Calculated properties

1. bond-breaking step H₂O* → OH* + hydrogen adatom on molybdenum (321) with a preadsorbed N(CH₃)₂ density of 3.6 nm⁻², lateral cell area: 1.11 nm²: r²SCAN+rVV10//rev-vdW-DF2 (remark: the same calculation in rev-vdW-DF2 missed its lab check on clean surfaces' barriers; any barrier to entering the layer is left out) energy of the transition state relative to the gas-phase reactant -0.31 eV
2. GaN (0001) face covered with adsorbed hydrogen, reaction Zn(C2H5)2(g) + H* → ZnC2H5* + C2H6(g) (exchange with a surface group; the molecule's C atom bonds to the surface group's H atom, and the rest of the molecule stays on the surface) at a surface Ga atom, three-quarters of the surface atoms H-terminated, A = 1.05 nm² per cell: ωB97M-V//r²SCAN+rVV10 (remark: not checked against measurements) adsorption energy before reaction (negative if bound) -1.11 eV, reaction energy (from the separated reactants to the separated products) -1.05 eV
3. Zr segregant at the coincidence interface between Ir(111) and β-Si₃N₄(0001), 1.60 nm² of interface per solute atom, surface cell ratio 25:3, relative rotation 30°, residual Si₃N₄ strain 3.2% / 3.2%: r2SCAN (remark: this method missed its lab check; an idealized interface, with no sites tried inside the Si3N4; the fracture surfaces are metastable) Rice-Wang change in the work of separation per solute atom (negative if embrittling) (solute on the Ir fracture surface) 1.24 eV, change in the work of separation per area (solute on the Ir fracture surface) 0.12 J/m²
4. a-Ga₂O₃, O atom (bonded to 3 Ga at 1.83 to 1.89 Å), melt-quench model no. 8, without defects: r2SCAN (remark: such values missed their lab check; a learned potential made the glass) quadrupole coupling C_Q of ¹⁷O 4.58 MHz, field-gradient asymmetry η 0.56
5. non-crystalline SiO₂ bearing 4.1 fluorine atoms per nm², etch step (*O)2SiF2 + HF(g) → (*O)SiF3 + *OH (HF breaking the Si-O back bond; once the site has reacted with 1 HF), at the silicon atom that originally has 1.56 and 1.57 Å Si-F bonds and 1.60 and 1.60 Å Si-O bonds, losing the 1.60 Å bond, 1.45 nm² per cell: r²SCAN+rVV10 (remark: one patch of a glass that a learned potential made; one site of one small amorphous model; the surface is metastable, as it has a lower form) length of the new Si-F bond in the product 1.57 Å, length of the new O-H bond in the product 0.97 Å
6. gaseous Ir(acac)(C4H6), name: (acetylacetonato)(butadiene)iridium: G0W0@ωB97X-D3(BJ)//ωB97X-D3(BJ) (remark: not checked against measurements) binding energy of occupied level 1 (counted from the highest, with levels of like energy grouped) 7.2 eV, binding energy of occupied level 2 (counted from the highest, with levels of like energy grouped) 7.7 eV, binding energy of occupied level 3 (counted from the highest, with levels of like energy grouped) 8.5 eV, binding energy of occupied level 4 (counted from the highest, with levels of like energy grouped) 9.3 eV, binding energy of occupied level 5 (counted from the highest, with levels of like energy grouped) 9.4 eV, binding energy of occupied level 6 (counted from the highest, with levels of like energy grouped) 11.0 eV
7. Al-terminated D023-ZrAl₃(110) covered by a NH₂ adlayer, lateral cell area: 1.47 nm²: r²SCAN+rVV10//rev-vdW-DF2 (remark: not checked against measurements) mean formation energy per adsorbate (0.7 per nm², against NH3(g) and H2(g)) -1.63 eV, mean formation energy per adsorbate (2.0 per nm², against NH3(g) and H2(g)) -1.60 eV, mean formation energy per adsorbate (4.1 per nm², against NH3(g) and H2(g)) -1.25 eV, mean formation energy per adsorbate (6.1 per nm², against NH3(g) and H2(g)) -1.06 eV
8. amorphous indium gallium zinc oxide with an atomic ratio of In:Ga:Zn = 2:1:2, O atom (bonded to 2 Ga and 2 Zn; 2.88 Å from the defect) at an O vacancy holding one H (charge +1; as H on metal; the missing O was bonded to 1 In, 1 Ga and 1 Zn; nearest metals Ga at 1.9 Å, Zn at 2.2 Å, Zn at 2.7 Å, In at 3.0 Å and Ga at 3.7 Å): r2SCAN (remark: such values missed their lab check; a learned potential made the glass) quadrupole coupling C_Q of ¹⁷O -3.53 MHz, field-gradient asymmetry η 0.46
9. model 4 of the hollow-site C adatom (Si3≡C•) near the polar-face SiO₂/4H-SiC interface, 0.5 Å into the amorphous SiO2 from interface 1, the Si face, (0001), of 4H-SiC against SiO2, total charge 0, reaction: C• + H2 → C-H + H: r²SCAN+rVV10 (remark: one path at one site in one model; the same calculation in HSE06 missed its lab check) reaction energy from separated reactants to separated products 0.04 eV
10. monoclinic ZrO₂, Fe atom occupying a Zr lattice site (FeZr), overall spin moment 5 μB when the defect charge is -1, 4 μB when it is -2: HSE06 (remark: the carrier changes its orbital on the way; such barriers missed their lab check, and real ones can be far lower) Marcus capture barrier (electron capture at charge -1) 0.22 eV
11. Li-doped CdTe (F-43m, 9.0×10²⁰ cm⁻³, 6.25% of Cd sites substituted), periodic dopant array, charge state q = 0, cell fixed to the undoped r2SCAN+rVV10 lattice, no SOC: TASK on r²SCAN geometries (remark: not checked against measurements) Fermi level below the valence band edge 0.186 eV, Fermi level below the conduction band edge 2.319 eV
12. gaseous Al(SiH3), name: (silyl)aluminium: binary-encounter-Bethe (BEB) theory on G0W0 levels//ωB97X-D3(BJ) (remark: not checked against measurements) total electron-impact ionization cross section at 50 eV 9.63 Å², total electron-impact ionization cross section at 70 eV 9.16 Å², total electron-impact ionization cross section at 100 eV 8.14 Å², total electron-impact ionization cross section at 200 eV 5.70 Å², total electron-impact ionization cross section at 500 eV 3.04 Å², total electron-impact ionization cross section at 1000 eV 1.77 Å²
13. reaction 5 MoH2Cp2(g) + 3 SiHCl3(g) + 3 H2(g) → Mo5Si3(s) + 10 CpH(g) + 9 HCl(g): RPBE//rev-vdW-DF2 (remark: this method missed its lab check, putting depositions too far uphill) electronic reaction energy 2.75 eV, reaction free energy with each gas at 1 bar (200 °C) -3.22 eV, reaction free energy with each gas at 1 bar (300 °C) -4.53 eV, reaction free energy with each gas at 1 bar (400 °C) -5.80 eV
14. amorphous In-Zn oxide (In:Zn = 1:2), In atom (bonded to 7 O; to 6 O without the defect; 2.68 Å from the defect) at interstitial H (charge -1; as a hydroxyl; nearest metals Zn at 2.2 Å, Zn at 2.4 Å, Zn at 2.5 Å, In at 2.7 Å and In at 2.7 Å): LAK on r²SCAN geometries (remark: such values missed their lab check, which had only other elements; a learned potential made the glass; metals trap two of the electrons, and in HSE06 such forms are almost never as stable as charge +1; includes a lasting rearrangement of the glass) quadrupole coupling C_Q of ¹¹⁵In -144 MHz
15. bare θ-TaN(0001), ending in Ta, surface Ta atom (bonded to H and 3 N, and to O of the adsorbate; level with the adsorbate-free surface's top heavy atom; one of 2 alike) beside reacted EtOH (split into C2H5O (on Ta) and H (on Ta)), adsorption density 1.12 nm⁻²: r²SCAN on r²SCAN+rVV10 geometries (remark: the surface is metastable, as it has a lower form; other products may be lower) Bader charge of Ta (ground state) 1.13 e, Bader charge of Ta (with the core hole, counting its charge) 0.56 e
16. an O vacancy in amorphous Ga-Zn oxide (Ga:Zn = 5:1): HSE06 (remark: a learned potential made the glass; not checked against measurements) standard deviation over sites of the lowest single-hop barrier (charge +2, the vacancy moves) 0.37 eV